DFT results

Formula & Symmetry & System & Method & Remark & Result \\
\hline
niobium sulfide (Nb$_5$S$_4$) & I4/m & - & r2SCAN meta-GGA & - & V/N 17.3 Å^3/atom \\
Hf-Mo-Pd compound Hf$_2$MoPd & P4/mmm & - & r2SCAN meta-GGA & - & ΔH$_f$ -0.45 eV per atom \\
zinc hafnium nitride (ZnHfN$_2$) & P3m1 & - & r2SCANh & - & V/N 12.0 Å^3/atom \\
Hf$_3$SiC$_2$ & P6$_3$/mmc & - & Eliashberg theory (on r2SCAN's linear response, with PBEsol's spin-orbit correction) & - & linear specific heat coefficient γ$_{el}$ (r2SCAN, incl. any SOC correction) 5.45 mJ/(mol K²); anisotropic Migdal–Eliashberg critical temperature T$_c$ (r²SCAN, SOC-corrected where applicable) 1.0 K; λ$_e$-ph 0.43; r2SCAN-based isotropic Migdal–Eliashberg critical temperature corrected for spin-orbit interaction where applicable 0.7 K; clean-limit λ$_L$ (r2SCAN, SOC-corrected where applicable) 52 nm; ξ$_{clean}$ (r²SCAN, incl. spin-orbit coupling correction, if any) 949 nm \\
rubidium telluride (Rb$_2$Te$_2$) & P$\bar{6}$2m & - & r2SCAN's bands fitted to HSE06's (with spin-orbit coupling) & - & bandgap of the input band structure (HSE06 with SOC) 0.93 eV \\
aluminum tantalum oxide (AlTa$_2$O$_6$) & Cmmm & - & r2SCAN0 & without LO-TO splitting & maximum zone-center phonon frequency (no LO-TO splitting) 903 cm⁻¹ \\
Nb8In & I4/mmm & (210) surface & r2SCAN meta-GGA & - & surface energy 2.06 J m-2 \\
Hf-Zr compound HfZr$_2$ & P6/mmm & (10$\bar{1}$1) slab & r2SCAN meta-GGA & - & vacuum work function 3.85 eV \\
Zr9TiIn2 & Pmmm & - & isotropic Eliashberg theory in PBEsol & - & isotropic Migdal–Eliashberg critical temperature 5.4 K \\
Ba2PaO4 & Pbam & - & r2SCAN meta-GGA & - & V/N 18.6 Å^3/atom \\
calcium scandium telluride (CaSc$_2$Te$_4$) & C2/m & (201) slab & r2SCAN+rVV10 & - & surface energy 0.46 J m-2 \\
Hg$_2$SiF$_5$ (130) & Cm & - & r2SCAN+rVV10 & - & surface energy 0.28 J m-2 \\